## rhombohedral CoNi$_4$Be$_8$ (R-3m, no. 166)
r2SCAN, harmonic results
softest optical mode frequency at the Γ point (r2SCAN, negative for an unstable mode): 123 cm⁻¹
largest vibrational wavenumber at the Brillouin-zone centre (r2SCAN, LO shift omitted): 612 cm⁻¹
lowest cell-doubling phonon frequency (r2SCAN, negative if imaginary): 55 cm⁻¹
largest-magnitude imaginary frequency in the r2SCAN phonon spectrum (shown as negative, 0 if none): 0 cm⁻¹
upper limit of the r2SCAN phonon spectrum: 613 cm⁻¹
⟨ω$_{ph}$⟩ (r2SCAN): 384 cm⁻¹

## orthorhombic W$_3$O$_8$ (010) surface (Cmmm, no. 65)
r2SCAN+U results
E$_{surf}$: 0.49 J m-2

## cubic Sc$_3$GaO (Pm-3m, no. 221), spin-orbit: if heavy
DFT-r2SCAN results
ω$_{log}$ (r2SCAN, with any SOC correction): 24.1 meV
r2SCAN London penetration depth λ$_L$ in the clean limit, including any SOC correction: 64 nm
coherence length ξ of the defect-free superconductor from r2SCAN, with any correction for spin-orbit interaction: 1414 nm
product λ⟨ω²⟩ of EPC constant and mean square phonon frequency in r2SCAN, with any SOC correction: 319 meV²

## CdGeP2 (Pna21), bands: hse06, direction: fastest, kelvin: 600, field: 100, length: 50
ensemble Monte Carlo (on r2SCAN's valleys corrected by HSE06) results
remark: with couplings borrowed from higher states
v$_{drift}$ (electrons, F = 100 kV/cm, T = 600 K): 0.28 10⁷ cm/s
average electron energy at 100 kV/cm and 600 K: 0.198 eV
mean electron velocity over the first 50 nm of travel (E = 100 kV/cm, T = 600 K): 0.29 10⁷ cm/s
electron mobility parallel to the electric field at 600 K (Monte Carlo): 87 cm2/V·s

## trigonal LaAlWO$_6$ (P312, no. 149)
DFT-HSE06 results
computed minimum direct band gap: 4.60 eV

## hexagonal ScNbSe$_2$ (P-6m2, no. 187)
DFT-r2SCAN results
average volume per atom: 18.8 Å3/atom

## AlV3O6F2 (Pmm2), temperature: 300
DFT-HSE06 results
remark: without scattering by spins
highest principal lattice thermal conductivity at 300 K from the Peierls–Boltzmann equation with the HSE06 hybrid functional: 33.91 W m-1 K-1
directionally averaged lattice thermal conductivity κ$_L$ of the isotopically pure crystal at 300 K from the HSE06 phonon BTE: 20.46 W m-1 K-1
BTE-calculated a-axis lattice thermal conductivity κ$_L$ at T = 300 K at the HSE06 level: 22.18 W m-1 K-1
κ$_{ph}$,b (300 K, HSE06 BTE): 33.91 W m-1 K-1
component of the lattice thermal conductivity tensor along c at 300 K (DFT-HSE06, BTE): 5.24 W m-1 K-1

## Ba2ZrTe2Se2 (Pbam), temperature: 900, bands: hse06, carriers: electrons, doping: 19
AMSET without the carriers' screening of phonons (r2SCAN's bands fitted to HSE06's, with spin-orbit coupling) results
Seebeck coefficient calculated with AMSET at 900 K and an electron concentration of 10¹⁹ cm⁻³: -453 μV K⁻¹
peak n-type thermoelectric power factor S²σ at 900 K from AMSET: 5.6 μW/(cm K²)
maximum n-type power factor along the best axis at 900 K (AMSET): 16.6 μW/(cm K²)
ratio of the maximum n-type power factor along the best axis to the worst-axis power factor at the same carrier concentration (AMSET, 900 K): 565.9
maximum figure of merit zT under electron doping at 900 K using an assumed lattice thermal conductivity: 0.41

## hexagonal Ta$_2$AuC (P6$_3$/mmc, no. 194)
DFT-r2SCAN results
average volume per atom: 14.7 Å3/atom

## rhombohedral Y$_5$N$_3$F$_4$ (R-3m, no. 166)
r2SCAN+D4, for the best-conducting or the mean polarisation results
energy of the first plasmon for the polarisation of highest conductivity or averaged over polarisations: 2.41 eV

## hexagonal Mg$_3$B$_5$C (P-6m2, no. 187)
anisotropic Eliashberg theory in PBEsol results
T$_c$ obtained by solving the anisotropic Eliashberg equations: 16.9 K

## cubic Ba$_4$As$_3$ (I-43d, no. 220)
r2SCAN+rVV10 results
maximum local magnetic moment: 0.08 μ_B
saturation magnetization: 0.02 T
abs(P(E$_F$)): 20 %

## monoclinic ordered Ga$_{1.5}$Al$_{0.5}$O$_3$ (Cm, no. 8)
DFT-r2SCAN results
average volume per atom: 10.2 Å3/atom

## 3R-AgScO$_2$
DFT-r2SCAN results
ΔE$_f$: -2.50 eV atom⁻¹

## KHI2 (R-3m)
r2SCANh results
ΔE$_f$: -0.83 eV atom⁻¹

## rhombohedral Ba$_4$In$_8$Ge$_{15}$ (R3, no. 146), temperature: 300
Boltzmann equation in r2SCAN+rVV10 results
average lattice thermal conductivity at 300 K from the Boltzmann transport equation with r2SCAN: 0.35 W m-1 K-1
r2SCAN BTE phonon thermal conductivity κ$_{ph}$ in the direction of poorest heat conduction at 300 K: 0.34 W m-1 K-1
max-to-min anisotropy ratio of the phonon thermal conductivity at 300 K from r²SCAN BTE calculations: 1.11
average frequency-normalised phonon broadening at 300 K from r2SCAN including dispersion interactions: 7.4 %
relative coherence contribution to the lattice thermal conductivity at 300 K (dispersion-corrected r2SCAN): 60 %

## rhombohedral CoScO$_3$ (R3c, no. 161)
r2SCAN+rVV10 results
G-modulus: 93 GPa
Young's modulus (Y): 242 GPa

## α-TiNBr (Pmmn), (001) surface
r2SCAN+rVV10 results
E$_{surf}$: 0.13 J m-2

## rhombohedral Cs$_4$PrDy$_2$BiSeS$_7$ (0001) surface (R3m, no. 160)
DFT-r2SCAN results
E$_{surf}$: 0.41 J m-2

## monoclinic V$_2$O$_4$F (Cm, no. 8)
r2SCAN+U+rVV10 results
average volume per atom: 12.3 Å3/atom

## orthorhombic MgAlB$_6$ (Cmce, no. 64)
DFT-r2SCAN results
density ρ: 2.49 g/cm^3
energy of cohesion: 5.28 eV atom⁻¹

## Nb2MoGe2 (P4/mbm)
DFT-r2SCAN results
bulk modulus B: 198 GPa

## tetragonal Bi$_2$OSe$_2$ (P4/nmm, no. 129)
DFT-r2SCAN results
ΔE$_f$: -0.71 eV atom⁻¹

## Nb3C2N (P-3m1)
DFT-r2SCAN results
G-modulus: 190 GPa
Young's modulus (Y): 473 GPa

## CdMnAlF7 (P21/m), temperature: 300
Boltzmann equation in r2SCAN+U results
r2SCAN+U average phonon linewidth-to-frequency ratio at 300 K: 4.3 %
off-diagonal share of the phonon thermal conductivity at 300 K in an r2SCAN+U BTE calculation: 24.17 %

## cubic WFe$_2$Zn (331) surface (Fm-3m, no. 225)
DFT-r2SCAN results
E$_{surf}$: 2.58 J m-2

## cubic ordered Ga$_{0.25}$Al$_{0.75}$As (P-43m, no. 215), temperature: 300
Boltzmann equation in r2SCAN results
r2SCAN direction-averaged lattice thermal conductivity κ$_L$ at 300 K: 48.7 W m-1 K-1
r2SCAN BTE phonon thermal conductivity κ$_{ph}$ in the direction of poorest heat conduction at 300 K: 48.66 W m-1 K-1
max-to-min anisotropy ratio of the phonon thermal conductivity at 300 K from r²SCAN BTE calculations: 1.00
average phonon broadening relative to mode frequency at 300 K from the BTE with the r2SCAN functional: 0.31 %
Wigner coherence term as a fraction of the total lattice thermal conductivity at 300 K (r2SCAN, Boltzmann transport): 0.52 %

## Zr4AlC3 (P63/mmc)
r2SCAN+rVV10, from the optical spectrum results
plasma frequency ω$_p$ of the free electrons: 3.10 eV

## monoclinic B$_5$C$_2$ (C2/c, no. 15)
r2SCAN+rVV10 results
average volume per atom: 6.8 Å3/atom

## tetragonal Zn$_3$SiAs$_2$Se$_2$ (P-4m2, no. 115)
r2SCAN+rVV10 results
bulk modulus B: 73 GPa

## orthorhombic Rb$_4$NbInP$_4$ (I222, no. 23)
DFT-r2SCAN results
average volume per atom: 32.7 Å3/atom

## tetragonal CoGa$_2$S$_4$ (I-4, no. 82)
DFT-HSE06 results
computed band gap: 3.19 eV